Calculated properties

When gaseous WF4(NiPr2) (name: (diisopropylamido)tetrafluorotungsten) is calculated with ωB97M-V//ωB97X-D3(BJ) (remark: not checked against measurements), the adiabatic ionisation potential (AIP) is 7.43 eV.
We ran CCSD(T)//ωB97X-D3(BJ) on gaseous WOCl4(AsH3) (name: (arsine)tetrachlorooxotungsten) (remark: not checked against measurements; DFT may falsely share the charge between the ion's pieces) and found that its adiabatic ionisation energy (cation relaxes to weakly associated fragments) is 9.26 eV.
We ran ωB97M-V//ωB97X-D3(BJ) on gaseous MoCl4(NMe2) (name: tetrachloro(dimethylamido)molybdenum) (remark: not checked against measurements; the ion is at best metastable) and found that its adiabatic ionisation potential (AIP) is 8.53 eV.
We ran CCSD(T)//ωB97X-D3(BJ) on gaseous Ir(CO)(PMe3) (name: carbonyl(trimethylphosphine)iridium) (remark: not checked against measurements; includes a large, rough spin-orbit shift) and found that its adiabatic ionisation potential (AIP) is 6.71 eV, its VEA is 0.66 eV and its EA_adiab is 1.07 eV.